First-principles data

CaBr2 (space group Fm-3m) was studied in HSE06, where its mass density equals 3.639 g/cc, its average nearest-neighbour interatomic distance equals 3.094 angstrom, its cell length a equals 7.146 angstrom and its average distance from the Ca site to its 8 nearest neighbors equals 3.094 angstrom. Measurements on CaBr2 (orthorhombic, Pnnm) find a density of 3.353 g/cm³ (298 K). Mg4N2BrI (space group R-3m) was studied in r²SCAN, where its mass density equals 4.206 g/cc, its average nearest-neighbour interatomic distance equals 2.406 angstrom, its cell length a equals 3.441 angstrom, its c-axis lattice parameter equals 38.34 angstrom and its average distance from the Mg site to its 3 nearest neighbors equals 2.217 angstrom. Within r²SCAN, ScIr2Ga (space group #225) (under biaxial strain of +2% in the (110) plane) is found to have a mass density of 13.49 g/cc, an average nearest-neighbour interatomic distance of 2.677 angstrom, a minimum distance from Ir to its nearest neighbors of 2.674 angstrom, a longest center-to-vertex distance in the Ir coordination polyhedron of 2.751 angstrom and a strain perpendicular to the (110) plane of -1.565 %. Within GGA-PBEsol, Sn5GeSiC (space group #6) is found to have a mass density of 5.638 g/cc, an average nearest-neighbour interatomic distance of 2.345 angstrom, a cell length a of 7.192 angstrom, a b-axis length of 4.160 angstrom, a c-axis lattice parameter of 7.374 angstrom and a β (conventional cell) of 109.5 deg. V2NbMoC3 (space group #160) was studied in r²SCAN, where its mass density equals 7.165 g/cc, its average nearest-neighbour interatomic distance equals 2.087 angstrom, its cell length a equals 2.990 angstrom, its c-axis lattice parameter equals 29.35 angstrom and its mean distance between the V site and its first-shell neighbors equals 2.068 angstrom. Ga6PNSb4 (space group #21) was studied in r²SCAN, where its mass density equals 5.536 g/cc, its average nearest-neighbour interatomic distance equals 2.372 angstrom, its cell length a equals 5.762 angstrom, its b-axis length equals 17.17 angstrom, its c-axis lattice parameter equals 5.763 angstrom and its average distance from N to its 4 nearest neighbors equals 2.080 angstrom. Within r²SCAN, KSe8 (space group #119) is found to have a mass density of 3.506 g/cc, an average nearest-neighbour interatomic distance of 2.350 angstrom, a cell length a of 7.569 angstrom, a c-axis lattice parameter of 11.09 angstrom and an avg. NN distance (Se) of 2.211 angstrom. Within rev-vdW-DF2, Sb2S2Te (space group #12) is found to have a mass density of 5.231 g/cc, an average nearest-neighbour interatomic distance of 2.784 angstrom, a cell length a of 20.76 angstrom, a b-axis length of 4.038 angstrom, a c-axis lattice parameter of 7.001 angstrom and a β (conventional cell) of 109.7 deg. Within HSE06, Cs2NaAsBr5Cl (space group #107) is found to have a mass density of 3.878 g/cc, an average nearest-neighbour interatomic distance of 2.879 angstrom, a cell length a of 7.916 angstrom, a c-axis lattice parameter of 10.91 angstrom, an average distance from Br to its 2 nearest neighbors of 2.806 angstrom and an average distance from Cl to its 2 nearest neighbors of 2.636 angstrom. Within r²SCAN, ZnTaN2 (space group #123) is found to have a mass density of 11.11 g/cc, an average nearest-neighbour interatomic distance of 2.157 angstrom, a cell length a of 3.084 angstrom, a c-axis lattice parameter of 4.314 angstrom and an average distance from the Zn site to its 6 nearest neighbors of 2.173 angstrom. Within HSE06, BaPbGa2Al2Se8 (space group #89) is found to have a mass density of 4.970 g/cc, an average nearest-neighbour interatomic distance of 2.534 angstrom, a cell length a of 7.915 angstrom, a c-axis lattice parameter of 6.239 angstrom, an average distance from Pb to its 8 nearest neighbors of 3.281 angstrom and an average distance from Ba to its 8 nearest neighbors of 3.380 angstrom. Ca4AuCu (space group I422) was studied in r²SCAN, where its mass density equals 4.012 g/cc, its average nearest-neighbour interatomic distance equals 3.131 angstrom, its cell length a equals 7.237 angstrom, its c-axis lattice parameter equals 6.652 angstrom and its average distance from the Ca site to its 15 nearest neighbors equals 3.695 angstrom.